First-principles data

ZrAl3-type InPd3 (No. 139), (110) biaxial strain, ε = -1.5% by GGA-PBEsol -> D(E) averaged from about 0.2 eV below to about 0.2 eV above EF 0.484 states/eV per atom, strain-induced change in total energy 5.107 meV/atom, average in-plane normal stress (+ tensile, − compressive) -3.460 GPa
AcRuCoO6 (P312) by r²SCAN -> D(E) averaged from about 0.2 eV below to about 0.2 eV above EF 0.390 states/eV per atom, near-EF spin polarization 99.99 %, highest spin magnetic moment among all atomic sites 1.666 μ_B
Pt2AuTe6 (P-31m) by HSE -> D(E) averaged from about 0.2 eV below to about 0.2 eV above EF 0.393 states/eV per atom
orthorhombic AuCa2Pt (No. 38), uniaxial strain ∥ [100]: -1.2% by GGA-PBEsol -> D(E) averaged from about 0.2 eV below to about 0.2 eV above EF 0.345 states/eV per atom, Fermi-surface average of vF 6.802 10⁵ m/s, strain-induced change in total energy 0.579 meV/atom, uniaxial stress σ (positive in tension) -0.602 GPa
rhombohedral S2Ta (No. 166), external pressure of 2 GPa by r²SCAN+D3(BJ) -> D(E) averaged from about 0.2 eV below to about 0.2 eV above EF 0.483 states/eV per atom, Fermi-surface average of vF 5.497 10⁵ m/s
CoPtNi2Si5 (Imm2) by LDA -> D(E) averaged from about 0.2 eV below to about 0.2 eV above EF 0.392 states/eV per atom
trigonal MnS2 (No. 164) by HSE -> D(E) averaged from about 0.2 eV below to about 0.2 eV above EF 0.081 states/eV per atom, near-EF spin polarization 99.78 %, highest spin magnetic moment among all atomic sites 3.398 μ_B; vs experiment: MnS2 (Pa-3): ordered moment 5 μB (for Mn, 4.2 K)
Sc2InSe (R3m) by r²SCAN -> D(E) averaged from about 0.2 eV below to about 0.2 eV above EF 0.617 states/eV per atom, Fermi-surface average of vF 3.505 10⁵ m/s
RhNi3Cu4 (I4/mmm) by vdW-DF -> D(E) averaged from about 0.2 eV below to about 0.2 eV above EF 1.456 states/eV per atom, near-EF spin polarization -42.90 %, highest spin magnetic moment among all atomic sites 0.389 μ_B
rhombohedral PPt (No. 166), (0001) biaxial strain, ε = -4.5% by optB88-vdW -> D(E) averaged from about 0.2 eV below to about 0.2 eV above EF 0.443 states/eV per atom, Fermi-surface average of vF 7.017 10⁵ m/s
orthorhombic NiOZr3 (No. 63), uniaxial strain ∥ [100]: -0.5% by r²SCAN -> D(E) averaged from about 0.2 eV below to about 0.2 eV above EF 0.661 states/eV per atom, strain-induced change in total energy 0.309 meV/atom, uniaxial stress σ (positive in tension) -1.142 GPa
AlMo5 (Cmmm), -0.75% biaxial strain in the (010) plane by r²SCAN -> D(E) averaged from about 0.2 eV below to about 0.2 eV above EF 0.765 states/eV per atom, strain-induced change in total energy 1.771 meV/atom, average in-plane normal stress (+ tensile, − compressive) -2.416 GPa